DFT results

Within rev-vdW-DF2//r2SCAN+rVV10, Mo(CO)6 adsorbed on a full inhibitor layer of CF3COOH (bound by CF3COOH → C2O2F3* + ½ H2; 5.6 per nm²) on clean TiN(100) (1.78 nm² surface unit cell) (remark: not checked against measurements) is found to have an energy change on adsorption of the intact molecule (negative if bound) of -0.25 eV.
Within optB88-vdW//r2SCAN+rVV10, the reaction MoO2Cl2 → MoO2Cl* + Cl* at a full inhibitor layer of aniline (bound by aniline → C6H6N* + ½ H2; 3.7 per nm²) on clean Cu(110) (1.08 nm² surface unit cell) (remark: not checked against measurements; includes a rearrangement of the surface; the inhibitors move aside, over an unknown barrier) is found to have an energy change of reaction from isolated reactants to adsorbed products of -1.82 eV.
The reaction AlH3(NMe3) → AlH3* + NMe3 (AlH3(NMe3) = trihydrido(trimethylamine)aluminium) at a full inhibitor layer of (dimethylamino)trimethylsilane (bound by SiMe3(NMe2) + H* → SiC3H9* + C2H7N; 2.8 per nm²), less one molecule per cell, on OH-terminated amorphous SiO2 (4.1 OH nm⁻²) (supercell area 1.45 nm², p_gas = 10 Pa) was studied in transition-state theory on ωB97M-V//r2SCAN+rVV10 (remark: not checked against measurements; from a constrained structure, not a true saddle; one patch of a glass that a learned potential made; the products lie above the transition state; the slab has a lower form; with estimated vibrations), where its Arrhenius activation energy of the reaction from the adsorbed state at 250 °C equals 0.49 eV, its log10 of the first-order rate constant for reaction of the adsorbed species, in s⁻¹, at 250 °C equals 8.0 and its decadic logarithm of the reaction probability per incident molecule at 250 °C equals -4.9.
Within transition-state theory on HSE06-D3(BJ)//r2SCAN+rVV10, trichloro(cyclopentadienyl)hafnium adsorbed on a full inhibitor layer of butanethiol (bound by BuSH + OH* → C4H9S* + H2O; 3.3 per nm²), less one molecule per cell, on amorphous HfO2 with 6.7 OH per nm² (1.19 nm² cell) (remark: not checked against measurements; one patch of a glass that a learned potential made; with estimated vibrations) is found to have an Arrhenius activation energy for molecular desorption (250 °C) of 1.70 eV, a decadic logarithm of the molecular desorption rate constant in s⁻¹ at 150 °C of -1.8, a decadic logarithm of the molecular desorption rate constant in s⁻¹ at 250 °C of 2.1 and a decadic logarithm of the molecular desorption rate constant in s⁻¹ at 350 °C of 4.7.
Within transition-state theory on r2SCAN+rVV10, trichloro(cyclopentadienyl)hafnium adsorbed on a full inhibitor layer of aniline (bound by aniline → C6H6N* + ½ H2; 2.7 per nm²) on bare W(110) (1.48 nm² cell) (remark: not checked against measurements; with estimated vibrations) is found to have an Arrhenius activation energy for molecular desorption (250 °C) of 0.66 eV, a log10(ν_des / s⁻¹) for desorption of the intact molecule at 250 °C of 17.8, a decadic logarithm of the molecular desorption rate constant in s⁻¹ at 150 °C of 9.9, a decadic logarithm of the molecular desorption rate constant in s⁻¹ at 250 °C of 11.4 and a decadic logarithm of the molecular desorption rate constant in s⁻¹ at 350 °C of 12.4.
Within r2SCAN+rVV10, the reaction CoCp2 → C10H9Co* + H* (by C-H scission; CoCp2 = bis(cyclopentadienyl)cobalt) at a full inhibitor layer of (dimethylamino)trimethylsilane (bound by SiMe3(NMe2) → SiC5H14N* + ½ H2; 1.9 per nm²), less one molecule per cell, on clean Ru(0001) (1.57 nm² surface unit cell) (remark: not checked against measurements) is found to have an energy change of reaction from isolated reactants to adsorbed products of -2.09 eV.